Simulation summary

Compound, Case, Method, Remark, Result
otherwise H-terminated Si(001)-(2×1), "reaction SiH3* + H* → SiH2* + H2(g) (elimination from an adsorbed fragment; the group's H leaves with the other site's H) at the two atoms of one dimer (Si-SiH3 and Si-H), 2.36 nm² surface cell", rev-vdW-DF2//r2SCAN+rVV10, not checked against measurements; the path's product lies well above the lowest, backward barrier from the adsorbed products 0.00 eV
"OH-terminated SiO2(101) (α-cristobalite, single silanols, 4.9 OH nm⁻²)", "etch step (*O)SiF3 + CH3F(g) → *OCH3 + SiF4(g) (CH3F breaking the last Si-O back bond; once the site has reacted with 2 HF), 1.63 nm² surface cell", r2SCAN+rVV10, this method missed its lab check on barriers; a higher saddle may lie on the way; the saddle covers only a later part of the step; the saddle covers only part of the step, backward barrier from the surface-bound products 2.37 eV